Computed values

slab model of the orthorhombic Pca21 Hf0.5Zr0.5O2 (110) surface (free-standing, 8 cation layers), polar axis c, Hf and Zr in alternate planes, with 3 × (O replaced by NH) on each face per 37 Å² cell by r2SCAN+rVV10 (remark: not checked against measurements; sensitive to the arrangement of H; the k-mesh can miss a band edge) -> χ (bulk CBM, two-surface average) 1.58 eV
slab model of the monoclinic HfO2 (-111) surface (P21/c, free-standing, 2 cation layers), with 4 H2O taken up on each face per 44 Å² cell by one-shot HSE06 on r2SCAN+rVV10 orbitals and geometries (remark: not checked against measurements; some molecules are loosely bound and turn easily; sensitive to the arrangement of H; the k-mesh can miss a band edge) -> χ (bulk CBM, two-surface average) 0.34 eV
a free-standing (110) film of 8 cation layers cut from monoclinic (P21/c) ZrO2, at -1.5% biaxial strain, bare by HSE06 on r2SCAN+rVV10 geometries (remark: not checked against measurements; the k-mesh can miss a band edge) -> χ (bulk CBM, two-surface average) 1.45 eV